* the gas-phase reaction As(NH2)3 → As(NH2)2 + NH2: a collision-limit estimate on PBE0-D3(BJ) (remark: not checked against measurements) maximum possible log10 k∞ at 200 °C, k∞ in s⁻¹ -12.9, maximum possible log10 k∞ at 300 °C, k∞ in s⁻¹ -7.4, maximum possible log10 k∞ at 400 °C, k∞ in s⁻¹ -3.5
* gas-phase reaction ZnCl(hmds) → ZnCl + hmds, hmds: bis(trimethylsilyl)amido: a collision-limit estimate on ωB97M(2)//PBE0-D3(BJ) (remark: not checked against measurements) maximum possible log10 k∞ at 200 °C, k∞ in s⁻¹ -24.0, maximum possible log10 k∞ at 300 °C, k∞ in s⁻¹ -16.4, maximum possible log10 k∞ at 400 °C, k∞ in s⁻¹ -11.1
* gas-phase reaction InH3(SMe2) → InH3 + Me2S: a collision-limit estimate on CCSD(T)//PBE0-D3(BJ) (remark: not checked against measurements) maximum possible log10 k∞ at 200 °C, k∞ in s⁻¹ 9.4, maximum possible log10 k∞ at 300 °C, k∞ in s⁻¹ 10.6, maximum possible log10 k∞ at 400 °C, k∞ in s⁻¹ 11.4
* the gas-phase reaction AsH2(NHtBu) → AsH2 + NHtBu: a collision-limit estimate on PBE0-D3(BJ) (remark: not checked against measurements) maximum possible log10 k∞ at 200 °C, k∞ in s⁻¹ -7.5, maximum possible log10 k∞ at 300 °C, k∞ in s⁻¹ -2.9, maximum possible log10 k∞ at 400 °C, k∞ in s⁻¹ 0.3
* gas-phase reaction [Sr(NEtMe)2]2 → 2 Sr(NEtMe)2: a collision-limit estimate on r2SCAN-D4//PBE0-D3(BJ) (remark: not checked against measurements) maximum possible log10 k∞ at 200 °C, k∞ in s⁻¹ -6.4, maximum possible log10 k∞ at 300 °C, k∞ in s⁻¹ -1.9, maximum possible log10 k∞ at 400 °C, k∞ in s⁻¹ 1.2
* the gas-phase reaction [ZnH(SH)]2 → 2 ZnH(SH): a collision-limit estimate on r2SCAN-D4//PBE0-D3(BJ) (remark: not checked against measurements) maximum possible log10 k∞ at 200 °C, k∞ in s⁻¹ 7.8, maximum possible log10 k∞ at 300 °C, k∞ in s⁻¹ 9.6, maximum possible log10 k∞ at 400 °C, k∞ in s⁻¹ 10.7
* gas-phase reaction Cu(nacnac)(NH3) → Cu(nacnac) + NH3, nacnac: N,N'-dimethyl-2,4-pentanediiminato: a collision-limit estimate on PBE0-D3(BJ) (remark: not checked against measurements) maximum possible log10 k∞ at 200 °C, k∞ in s⁻¹ 8.4, maximum possible log10 k∞ at 300 °C, k∞ in s⁻¹ 9.8, maximum possible log10 k∞ at 400 °C, k∞ in s⁻¹ 10.7
* gas-phase reaction [AlMe2Et]2 → 2 AlMe2Et: a collision-limit estimate on ωB97M-V//PBE0-D3(BJ) (remark: not checked against measurements) maximum possible log10 k∞ at 200 °C, k∞ in s⁻¹ 12.4
* gas-phase reaction BCl3(NMe3) → BCl3 + NMe3: a collision-limit estimate on ωB97M-V//PBE0-D3(BJ) (remark: not checked against measurements) maximum possible log10 k∞ at 200 °C, k∞ in s⁻¹ 4.8, maximum possible log10 k∞ at 300 °C, k∞ in s⁻¹ 7.3, maximum possible log10 k∞ at 400 °C, k∞ in s⁻¹ 9.0
* the gas-phase reaction Hf(SiH3)(OMe)3 → Hf(SiH3)(OMe)2 + OMe: a collision-limit estimate on ωB97M-V//PBE0-D3(BJ) (remark: not checked against measurements) maximum possible log10 k∞ at 200 °C, k∞ in s⁻¹ -37.5, maximum possible log10 k∞ at 300 °C, k∞ in s⁻¹ -27.5, maximum possible log10 k∞ at 400 °C, k∞ in s⁻¹ -20.4
* gas-phase reaction [Be(OEt)2]2 → 2 Be(OEt)2: a collision-limit estimate on CCSD(T)//PBE0-D3(BJ) (remark: not checked against measurements) maximum possible log10 k∞ at 200 °C, k∞ in s⁻¹ -5.8, maximum possible log10 k∞ at 300 °C, k∞ in s⁻¹ -1.1, maximum possible log10 k∞ at 400 °C, k∞ in s⁻¹ 2.1
* gas-phase reaction ReCl → Re + Cl: a collision-limit estimate on PBE0-D3(BJ) (remark: not checked against measurements; a ground state's spin is unsure) maximum possible log10 k∞ at 200 °C, k∞ in s⁻¹ -20.2, maximum possible log10 k∞ at 300 °C, k∞ in s⁻¹ -14.2, maximum possible log10 k∞ at 400 °C, k∞ in s⁻¹ -9.9
* gas-phase reaction Nb(NtBu)(NH2)3 → Nb(NtBu)(NH2)2 + NH2: a collision-limit estimate on ωB97M-V//PBE0-D3(BJ) (remark: not checked against measurements) maximum possible log10 k∞ at 200 °C, k∞ in s⁻¹ -24.3, maximum possible log10 k∞ at 300 °C, k∞ in s⁻¹ -16.9, maximum possible log10 k∞ at 400 °C, k∞ in s⁻¹ -11.6
* gas-phase reaction BF3(NH3) → BF3 + NH3: a collision-limit estimate on PBE0-D3(BJ) (remark: not checked against measurements) maximum possible log10 k∞ at 200 °C, k∞ in s⁻¹ 7.9, maximum possible log10 k∞ at 300 °C, k∞ in s⁻¹ 9.5, maximum possible log10 k∞ at 400 °C, k∞ in s⁻¹ 10.7
* gas-phase reaction SeCl(NHtBu) → SeCl + NHtBu: a collision-limit estimate on ωB97M-V//PBE0-D3(BJ) (remark: not checked against measurements) maximum possible log10 k∞ at 200 °C, k∞ in s⁻¹ -8.5, maximum possible log10 k∞ at 300 °C, k∞ in s⁻¹ -3.8, maximum possible log10 k∞ at 400 °C, k∞ in s⁻¹ -0.4
* gas-phase reaction ReBr3 → ReBr2 + Br: a collision-limit estimate on r2SCAN-D4//PBE0-D3(BJ) (remark: not checked against measurements) maximum possible log10 k∞ at 200 °C, k∞ in s⁻¹ -15.3, maximum possible log10 k∞ at 300 °C, k∞ in s⁻¹ -10.0, maximum possible log10 k∞ at 400 °C, k∞ in s⁻¹ -6.2
* gas-phase reaction In(acnac) → In + acnac, acnac: 4-methylamino-3-penten-2-onato: a collision-limit estimate on CCSD(T)//PBE0-D3(BJ) (remark: not checked against measurements; spin-orbit coupling is treated only roughly) maximum possible log10 k∞ at 200 °C, k∞ in s⁻¹ -21.0, maximum possible log10 k∞ at 300 °C, k∞ in s⁻¹ -14.4, maximum possible log10 k∞ at 400 °C, k∞ in s⁻¹ -9.7
* gas-phase reaction SiF2(OH)2 → SiF2(OH) + OH: a collision-limit estimate on PBE0-D3(BJ) (remark: not checked against measurements) maximum possible log10 k∞ at 200 °C, k∞ in s⁻¹ -42.7, maximum possible log10 k∞ at 300 °C, k∞ in s⁻¹ -32.1, maximum possible log10 k∞ at 400 °C, k∞ in s⁻¹ -24.6
* gas-phase reaction WOF4(PH3) → WOF4 + PH3: a collision-limit estimate on ωB97M-V//PBE0-D3(BJ) (remark: not checked against measurements) maximum possible log10 k∞ at 200 °C, k∞ in s⁻¹ 11.6, maximum possible log10 k∞ at 300 °C, k∞ in s⁻¹ 12.3, maximum possible log10 k∞ at 400 °C, k∞ in s⁻¹ 12.9
* gas-phase reaction BaH2 → BaH + H: a collision-limit estimate on ωB97M(2)//PBE0-D3(BJ) (remark: not checked against measurements) maximum possible log10 k∞ at 200 °C, k∞ in s⁻¹ -10.1, maximum possible log10 k∞ at 300 °C, k∞ in s⁻¹ -5.6, maximum possible log10 k∞ at 400 °C, k∞ in s⁻¹ -2.5
* gas-phase reaction MoF2(OH)3 → MoF2(OH)2 + OH: a collision-limit estimate on CCSD(T)//PBE0-D3(BJ) (remark: not checked against measurements) maximum possible log10 k∞ at 200 °C, k∞ in s⁻¹ -18.8, maximum possible log10 k∞ at 300 °C, k∞ in s⁻¹ -12.3, maximum possible log10 k∞ at 400 °C, k∞ in s⁻¹ -7.7
* the gas-phase reaction LaCp2Et → LaCp2 + Et: a collision-limit estimate on ωB97M(2)//PBE0-D3(BJ) (remark: not checked against measurements) maximum possible log10 k∞ at 200 °C, k∞ in s⁻¹ -10.4, maximum possible log10 k∞ at 300 °C, k∞ in s⁻¹ -5.5, maximum possible log10 k∞ at 400 °C, k∞ in s⁻¹ -2.0
* the gas-phase reaction Hf(CH2SiMe3)Cl3 → HfCl3 + CH2SiMe3: a collision-limit estimate on ωB97M(2)//PBE0-D3(BJ) (remark: not checked against measurements) maximum possible log10 k∞ at 200 °C, k∞ in s⁻¹ -18.0, maximum possible log10 k∞ at 300 °C, k∞ in s⁻¹ -11.4, maximum possible log10 k∞ at 400 °C, k∞ in s⁻¹ -6.8
* gas-phase reaction NbMeF4 → NbF4 + Me: a collision-limit estimate on ωB97M-V//PBE0-D3(BJ) (remark: not checked against measurements) maximum possible log10 k∞ at 200 °C, k∞ in s⁻¹ -7.0, maximum possible log10 k∞ at 300 °C, k∞ in s⁻¹ -2.6, maximum possible log10 k∞ at 400 °C, k∞ in s⁻¹ 0.4
* gas-phase reaction [AlCl2(OiPr)]2 → 2 AlCl2(OiPr): a collision-limit estimate on ωB97M(2)//PBE0-D3(BJ) (remark: not checked against measurements) maximum possible log10 k∞ at 200 °C, k∞ in s⁻¹ -12.7, maximum possible log10 k∞ at 300 °C, k∞ in s⁻¹ -6.9, maximum possible log10 k∞ at 400 °C, k∞ in s⁻¹ -2.7
* gas-phase reaction Mo(iPr-amd)3 → Mo(iPr-amd)2 + iPr-amd, iPr-amd: N,N'-diisopropylacetamidinato: a collision-limit estimate on PBE0-D3(BJ) (remark: not checked against measurements) maximum possible log10 k∞ at 200 °C, k∞ in s⁻¹ -17.0, maximum possible log10 k∞ at 300 °C, k∞ in s⁻¹ -10.1, maximum possible log10 k∞ at 400 °C, k∞ in s⁻¹ -5.3
* gas-phase reaction Zn(iPrCp)2 → Zn(iPrCp) + iPrCp: a collision-limit estimate on CCSD(T)//PBE0-D3(BJ) (remark: not checked against measurements) maximum possible log10 k∞ at 200 °C, k∞ in s⁻¹ -8.0, maximum possible log10 k∞ at 300 °C, k∞ in s⁻¹ -2.8, maximum possible log10 k∞ at 400 °C, k∞ in s⁻¹ 0.9
* gas-phase reaction [Hf(NCO)4]2 → 2 Hf(NCO)4: a collision-limit estimate on ωB97M(2)//PBE0-D3(BJ) (remark: not checked against measurements) maximum possible log10 k∞ at 200 °C, k∞ in s⁻¹ 5.7, maximum possible log10 k∞ at 300 °C, k∞ in s⁻¹ 7.9, maximum possible log10 k∞ at 400 °C, k∞ in s⁻¹ 9.5
* gas-phase reaction AlH2Cl → AlH2 + Cl: a collision-limit estimate on r2SCAN-D4//PBE0-D3(BJ) (remark: not checked against measurements) maximum possible log10 k∞ at 200 °C, k∞ in s⁻¹ -38.0, maximum possible log10 k∞ at 300 °C, k∞ in s⁻¹ -28.5, maximum possible log10 k∞ at 400 °C, k∞ in s⁻¹ -21.8
* the gas-phase reaction SbCl3(PMe3) → SbCl3 + PMe3: a collision-limit estimate on PBE0-D3(BJ) (remark: not checked against measurements) maximum possible log10 k∞ at 200 °C, k∞ in s⁻¹ 10.2, maximum possible log10 k∞ at 300 °C, k∞ in s⁻¹ 11.7, maximum possible log10 k∞ at 400 °C, k∞ in s⁻¹ 12.7
* gas-phase reaction [GaMe2(NEt2)]2 → 2 GaMe2(NEt2): a collision-limit estimate on PBE0-D3(BJ) (remark: not checked against measurements) maximum possible log10 k∞ at 200 °C, k∞ in s⁻¹ 1.9, maximum possible log10 k∞ at 300 °C, k∞ in s⁻¹ 5.1, maximum possible log10 k∞ at 400 °C, k∞ in s⁻¹ 7.3
* gas-phase reaction Pt(CO)3(PMe3) → Pt(CO)3 + PMe3: a collision-limit estimate on ωB97M-V//PBE0-D3(BJ) (remark: not checked against measurements) maximum possible log10 k∞ at 200 °C, k∞ in s⁻¹ 6.8, maximum possible log10 k∞ at 300 °C, k∞ in s⁻¹ 8.9, maximum possible log10 k∞ at 400 °C, k∞ in s⁻¹ 10.3